{"formula": "Ta2AlC", "sg": "P63/mmc", "case": "Os on Al's site", "xc": "r²SCAN", "remark": "not checked against measurements", "heat of solution of osmium (references: bulk Os and bulk Al) [eV]": 1.21}